First-principles data

According to DFT (r2SCAN), HfTi6N7 in I4/mmm (-1% biaxial strain in the (001) plane) has a mean atomic volume of 10 A^3/atom. According to DFT (PBEsol), W2TiVSe8 in Cmm2 has a mean atomic volume of 21 A^3/atom.